Crystal	Symmetry	Theory	Result
Tl3In(AsO4)2	C2/m	r2SCAN	shortest As–O distance 1.67 Å; shortest In–O distance 2.17 Å; shortest Tl–O distance 2.74 Å
AlMnCrTi	#216	r2SCAN	shortest Cr–Al distance 2.62 Å; shortest Ti–Cr distance 2.62 Å; shortest Ti–Mn distance 2.62 Å
CoZr5	#8	r2SCAN	shortest Zr–Co distance 2.61 Å; dNN(Zr–Zr) 3.05 Å
Mg2GeBr6	#162	r2SCAN+rVV10	shortest Mg–Br distance 2.68 Å; shortest Ge–Br distance 2.80 Å